Calculated properties

V3Mo3Sn2 (R32), neutral V vacancy, 32-atom cell, from the pure elements by r2SCAN+SOC (remark: doubtful: it includes the strain energy of another functional's geometry) → formation energy 2.62 eV
ordered AlAs0.875Sb0.125 (Cm), neutral O(i), 48-atom supercell, referenced to the pure elements by DFT (LDA) (remark: doubtful: it includes the strain energy of another functional's geometry) → formation energy -1.99 eV